{"formula": "Ta3WAs4", "sg": "P-1", "xc": "TM", "average DOS within approximately ±0.4 eV of the Fermi level [states/eV per atom]": 0.409}
{"formula": "BaAu2", "sg": "Cmmm", "xc": "BLYP", "average DOS within approximately ±0.4 eV of the Fermi level [states/eV per atom]": 0.368, "polycrystalline shear modulus in the Voigt-Reuss-Hill approximation [GPa]": 16.57, "Young's modulus (Voigt–Reuss–Hill average) [GPa]": 44.32, "Poisson's ratio from the Hill-averaged bulk and shear moduli": 0.337, "polycrystalline P-wave velocity [km/s]": 2.683, "aggregate shear-wave velocity V_S [km/s]": 1.330}
{"formula": "HfTi4N", "sg": "C2/c", "case": "+3.6% biaxial strain in the (010) plane", "xc": "r²SCAN", "average DOS within approximately ±0.4 eV of the Fermi level [states/eV per atom]": 0.874, "ΔE vs. the undeformed cell [meV/atom]": 26.67, "average in-plane normal stress (+ tensile, − compressive) [GPa]": 7.224}
{"formula": "LuPdAl", "sg": "Pnma", "xc": "v2-sregTM", "average DOS within approximately ±0.4 eV of the Fermi level [states/eV per atom]": 0.472}
{"formula": "SnReS4", "sg": "Pmma", "xc": "WC", "remark": "doubtful: the cells may differ in a second way, such as a distortion that only some of them made, so their differences needn't come from the stated change", "average DOS within approximately ±0.4 eV of the Fermi level [states/eV per atom]": 0.376}
{"formula": "Cu2HgPbS3Se", "sg": "P1", "case": "50% unlike-species pairs, P1 ordering", "xc": "HSE", "average DOS within approximately ±0.4 eV of the Fermi level [states/eV per atom]": 0.168}
{"formula": "ScIn2SiS2", "sg": "C2/c", "case": "external pressure of 1 GPa", "xc": "GGA-PBEsol", "average DOS within approximately ±0.4 eV of the Fermi level [states/eV per atom]": 0.280}
{"formula": "Zr3TaSe8", "sg": "R-3m", "xc": "GFN1-xTB (tight binding)", "remark": "doubtful: it relaxed to a cell whose proportions differ from the given one's by over 8%", "average DOS within approximately ±0.4 eV of the Fermi level [states/eV per atom]": 0.654}
{"formula": "SrCd2YTe4", "sg": "P2/m", "xc": "GGA-PBEsol", "remark": "doubtful: the average over energy may be far from the value at the Fermi level itself, and can even change the other way", "average DOS within approximately ±0.4 eV of the Fermi level [states/eV per atom]": 0.390}
{"formula": "Au5In2", "sg": "Cccm", "xc": "WC", "average DOS within approximately ±0.4 eV of the Fermi level [states/eV per atom]": 0.312}
{"formula": "NbAs2", "sg": "Pa-3", "xc": "r²SCAN", "average DOS within approximately ±0.4 eV of the Fermi level [states/eV per atom]": 1.239, "relative total energy (C2/m phase taken as zero) [meV/atom]": 694.6}
{"formula": "NiPd", "sg": "Pmma", "case": "external pressure of 9 GPa", "xc": "r²SCAN", "average DOS within approximately ±0.4 eV of the Fermi level [states/eV per atom]": 1.023, "spin polarization ratio near the Fermi energy [%]": -74.60, "maximum local spin moment [μ_B]": 0.985}